Computed values

transition-state theory on rev-vdW-DF2//r²SCAN+rVV10 (no better than guessing on published processes) gives the initial uptake of HfCl4 after the inhibitor pyridine (100 Pa; a layer with a one-molecule gap in each cell wherever it stays) on bare TiN(100) versus amorphous SiO$_{2}$ with 4.1 OH per nm² (precursor supplied at 10 Pa) (remark: this method missed its lab check on sticking probabilities; first steps on ideal surfaces, not a film's selectivity; one patch of a glass that a learned potential made; the limits are for a further step that takes 1 s or no time; the slab has a lower form; this approach missed its lab check on selectivity; uptake on TiN(100) may be too high) a lower bound on log10 of the TiN(100):SiO$_{2}$ uptake-rate ratio at 150 °C of -11.7, a lower bound on log10 of the TiN(100):SiO$_{2}$ uptake-rate ratio at 250 °C of -12.3, a lower bound on log10 of the TiN(100):SiO$_{2}$ uptake-rate ratio at 350 °C of -12.4, an upper bound of the log10 uptake-rate ratio of TiN(100) to SiO$_{2}$ at 150 °C of -7.1, an upper bound of the log10 uptake-rate ratio of TiN(100) to SiO$_{2}$ at 250 °C of -6.3 and an upper bound of the log10 uptake-rate ratio of TiN(100) to SiO$_{2}$ at 350 °C of -5.4.